Calculated properties

A Ga atom (bonded to 4 O at 1.86 to 1.89 Å) in amorphous Ga-Zn oxide (Ga:Zn = 2:1) (defect-free, quenched sample 1) was studied in LAK on r²SCAN geometries (remark: such values missed their lab check; a learned potential made the glass), where its ⁷¹Ga quadrupolar coupling constant C_Q equals -13.2 MHz.